Computed values

DFT-r2SCAN predicts that SrRhGe3 (I4mm) has a total magnetic moment per atom of 0.00 μ_B/atom.

DFT-r2SCAN predicts that Nb₇VSi₈O₃₂ (Cm, No. 8) (remark: the magnetic order is undecided) has a total magnetic moment per atom of 0.00 μ_B/atom.

DFT-r2SCAN gives LiNb₂O₅ (Cmcm, No. 63) a total magnetic moment per atom of 0.00 μ_B/atom.

r²SCAN+rVV10 gives Ta₅W (C2/m, No. 12) a total magnetic moment per atom of 0.00 μ_B/atom.

DFT-r2SCAN gives TlCu₂S₂ (I4/mmm, No. 139) a total magnetic moment per atom of 0.00 μ_B/atom.

DFT-r2SCAN gives CuAl2-type Ta2Ni (I4/mcm) a total magnetic moment per atom of 0.00 μ_B/atom.

DFT-r2SCAN predicts that Zr₄ZnSi (P4/mcc, No. 124) has a total magnetic moment per atom of 0.00 μ_B/atom.

DFT-PBEsol gives L12 YPd₃ (Pm3̄m, No. 221) a total magnetic moment per atom of 0.00 μ_B/atom.

PBE0 predicts that FeAl₈Si₇O₂₈ (P1, No. 1) (remark: the magnetic order is undecided) has a total magnetic moment per atom of 0.09 μ_B/atom.

DFT-r2SCAN predicts that ordered KTe₀.₅Se₁.₅ (P2₁/c, No. 14) has a total magnetic moment per atom of 0.00 μ_B/atom.

DFT-r2SCAN gives ZrVTc₂ (Fm3̄m, No. 225) a total magnetic moment per atom of 0.02 μ_B/atom.

DFT-r2SCAN gives Pd7Au (Fm-3m) a total magnetic moment per atom of 0.28 μ_B/atom.